r²SCAN predicts that the 119Sn Mössbauer parameters of SnCu2La2Ge in P-6m2, hexagonal has a Sn isomer shift relative to CaSnO3 or SnO2 of 1.70 mm/s, a Sn Mössbauer ΔEQ of 0.11 mm/s, a Vzz(Sn) of -1.38 ×10²¹ V/m² and a Sn-site field-gradient asymmetry parameter of 0.00.

r2SCAN+rVV10 gives the 119Sn Mössbauer parameters of SnIn2GeBr6 in P4mm, tetragonal a Sn isomer shift relative to CaSnO3 or SnO2 of 3.98 mm/s, a Sn Mössbauer ΔEQ of 0.32 mm/s, a Vzz(Sn) of -3.88 ×10²¹ V/m² and a Sn-site field-gradient asymmetry parameter of 0.00.

r2SCAN+rVV10 predicts that the 119Sn Mössbauer spectrum of TiSnTe3 in Pnma has a Sn isomer shift relative to CaSnO3 or SnO2 of 3.22 mm/s, a Sn Mössbauer ΔEQ of 0.59 mm/s, a Vzz(Sn) of -6.66 ×10²¹ V/m² and a Sn-site field-gradient asymmetry parameter of 0.69.

r²SCAN predicts that the 119Sn Mössbauer spectrum of BaAg2GaSn in P4/nmm has a Sn isomer shift relative to CaSnO3 or SnO2 of 2.26 mm/s, a Sn Mössbauer ΔEQ of 1.55 mm/s, a Vzz(Sn) of -18.7 ×10²¹ V/m² and a Sn-site field-gradient asymmetry parameter of 0.00.